Calculated properties

PBEsol ΔSCF on r2SCAN+rVV10 geometries run on (2×2)-O_fcc/Ir(111) at θ_O = 0.25, surface Ir atom (bonded to 9 Ir, and to F of the adsorbate; 1.2 Å below the adsorbate-free surface's top heavy atom; one of 2 alike) beside intact adsorbed TiF4, surface concentration Γ = 0.98 nm⁻² (remark: its lab check passed, but had no case like this; partly dissociated, with a bond stretched by over 18%; a bond of the surface opens) finished: Ir 4f7/2 binding energy (referenced to the Fermi level, calibrated to one measured line) = 60.61 eV, Ir 4f7/2 core-level shift with respect to the substrate line = -0.20 eV